r2SCAN+rVV10 gives a surface Ge atom (bonded to 3 Ge, and to O of the adsorbate; 0.7 Å below the adsorbate-free surface's top heavy atom) beside intact adsorbed H2O on clean (100) surface of germanium with p(2×2) ordering of buckled dimers (coverage 0.78 × 10¹⁴ cm⁻²) a minimum Ge–Ge bond length of 2.46 Å, a longest Ge-Ge bond distance of 2.55 Å and a Ge–O bond length to the adsorbate of 2.21 Å.